{"formula": "InAl5", "sg": "C2/m, No. 12", "xc": "PBE+D3(BJ)+SOC", "electronic density of states near the Fermi level (within about 0.2 eV) [states/eV per atom]": 0.413}
{"formula": "Sr2MgIrO6", "sg": "Fm-3m, No. 225", "xc": "WC", "electronic density of states near the Fermi level (within about 0.2 eV) [states/eV per atom]": 0.673}
{"formula": "Co2Pd", "sg": "Immm", "xc": "DFT (PBEsol)", "electronic density of states near the Fermi level (within about 0.2 eV) [states/eV per atom]": 1.108, "mean magnitude of the group velocity on the Fermi surface [10⁵ m/s]": 2.883, "spin polarization near EF [%]": -75.97, "largest single-site spin moment (m_max) [Bohr magnetons]": 1.757}
{"formula": "CsPbF3", "sg": "Pm-3m", "case": "on the lattice of CsCaF3", "xc": "r²SCAN+D3(BJ)", "conduction-band effective mass [m_e]": 0.33}